Calculated properties

interface of In0.1875Al0.625Ga0.1875P with Al0.125Ga0.875As0.25P0.75, strained to GaP (001)
functional: HSE06 with spin–orbit coupling
electron barrier from In0.1875Al0.625Ga0.1875P into Al0.125Ga0.875As0.25P0.75: 0.348 eV
hole barrier from In0.1875Al0.625Ga0.1875P into Al0.125Ga0.875As0.25P0.75: -0.414 eV
theoretical bandgap of In0.1875Al0.625Ga0.1875P: 2.070 eV
theoretical bandgap of Al0.125Ga0.875As0.25P0.75: 2.004 eV

cubic La(111)/monoclinic Ba3P14(010) Schottky contact
functional: r2SCAN+rVV10 with HSE06 band edges
remark: this method failed a lab check: a barrier's change between two metals on one substrate
Φ_Bn: 0.93 eV
Φ_Bp: 1.51 eV

1L-WS2 covered by a-Al0.7Ti0.3O1.65
functional: r²SCAN
remark: a learned potential made the glass; this method failed its lab check
insulator mass density ρ: 3.057 g/cm³
optical permittivity of the dielectric: 3.242

P4/mcc TaTe4(100) on Fm-3m RbCl(100)
functional: r2SCAN+rVV10
shortest distance across the interface: 3.61 Å
interfacial dipole: 0.29 eV

1L-Mo0.25W0.75S2/1L-PtS2
functional: r2SCAN+rVV10 with HSE06 band edges
electron barrier from PtS2 into Mo0.25W0.75S2: 0.356 eV

largely disordered PbPt on amorphous HfO2 with 2 O/nm² between them
functional: r²SCAN
remark: a learned potential made the glass
vacuum work function of the separated metal slab: 4.719 eV
unrelaxed W_sep: 1.839 J/m^2

tetragonal AgGaS2(101) on a monoclinic Li3TaO4(001) substrate
functional: r2SCAN+rVV10
work of separation per unit area: 0.74 J/m^2
shortest distance across the interface: 1.89 Å
interfacial dipole: 1.68 eV

Pm-3n V3Ge(100) on Fm-3m TbTe(100)
functional: r2SCAN+rVV10
work of separation per unit area: 1.78 J/m^2
shortest distance across the interface: 2.76 Å
contact potential difference Φ(V3Ge) − Φ(TbTe): 1.05 eV

fcc Al(111) on a hexagonal Pt2B(0001) substrate
functional: r2SCAN+rVV10
work of separation per unit area: 3.87 J/m^2
shortest distance across the interface: 2.45 Å
contact potential difference Φ(Al) − Φ(Pt2B): -1.30 eV

interface of β-AlGaO3 with β-Ga2O3, strained to β-Al1.5In0.25Ga0.25O3 (010)
functional: a dielectric-dependent hybrid with spin–orbit coupling
remark: this method failed a lab check: barrier for holes
hole barrier from β-AlGaO3 into β-Ga2O3: -0.011 eV

AgMg(110)/rhombohedral trifluoride-structured AlF3(11−20) interface
functional: r2SCAN+rVV10
remark: this method failed its lab check
interface separation energy: 0.61 J/m^2
min(W_sep, 2γ_metal): 0.61 J/m^2
Young contact angle θ_Y: 116 °

interface of Cd0.9375Mg0.0625S0.5Te0.5 with HgMgSe (Hg fraction 0.125), strained to GaSb (001)
functional: HSE06 with spin–orbit coupling
electron barrier from Cd0.9375Mg0.0625S0.5Te0.5 into Hg0.125Mg0.875Se: 0.285 eV
hole barrier from Cd0.9375Mg0.0625S0.5Te0.5 into Hg0.125Mg0.875Se: 0.826 eV
theoretical bandgap of Cd0.9375Mg0.0625S0.5Te0.5: 1.411 eV
theoretical bandgap of Hg0.125Mg0.875Se: 2.522 eV